Simulation summary

Within PBE, the (001) surface of β-FeB in Pnma (4.0 Å film) is found to have an average nearest-neighbor distance ⟨dNN⟩ of 1.867 Å, a slab thickness between the outermost nuclei of 2.853 Å and a closest atom–atom distance of 1.674 Å.
The (11-20) surface of AlCu in R-3m (9.6 Å film) was studied in PBEsol, where its average nearest-neighbor distance ⟨dNN⟩ equals 2.534 Å, its slab thickness between the outermost nuclei equals 8.318 Å and its closest atom–atom distance equals 2.434 Å.
tetragonal C4Hf2NbTa(110) surface in P4/mmm (11.4 Å thin film) was studied in PBE, where its average nearest-neighbor distance ⟨dNN⟩ equals 2.208 Å, its slab thickness between the outermost nuclei equals 9.163 Å and its closest atom–atom distance equals 2.073 Å.
Within PBE, a film with its surfaces parallel to the (100) planes of tin antimonide (SnSb) (thickness of about 9 Å, with substitution of the outermost Sn by Ge) is found to have an average nearest-neighbor distance ⟨dNN⟩ of 2.997 Å, an out-of-plane distance between the outermost atoms of 5.849 Å and a minimum distance d_min from a substitution site to any atom in the rest of the slab of 2.964 Å.
The (11-20) surface of wurtzite MgTe in P63mc (6.8 Å film) was studied in PBEsol, where its average nearest-neighbor distance ⟨dNN⟩ equals 2.739 Å, its slab thickness between the outermost nuclei equals 4.907 Å and its closest atom–atom distance equals 2.717 Å.
Within PBEsol, the (11-20) surface of ZrMoN2 in P-6m2 (5.9 Å film) is found to have an average nearest-neighbor distance ⟨dNN⟩ of 2.078 Å, a slab thickness between the outermost nuclei of 4.586 Å and a closest atom–atom distance of 1.988 Å.
orthorhombic PtSi2Ti(100) surface in Pmn2_1 (6.1 Å thin film) was studied in PBE, where its average nearest-neighbor distance ⟨dNN⟩ equals 2.507 Å, its slab thickness between the outermost nuclei equals 4.313 Å and its closest atom–atom distance equals 2.436 Å.
Within LDA, orthorhombic Ge2NiPt(010) surface in Pmc2_1 (5.9 Å thin film) is found to have an average nearest-neighbor distance ⟨dNN⟩ of 2.367 Å, a slab thickness between the outermost nuclei of 4.463 Å and a closest atom–atom distance of 2.348 Å.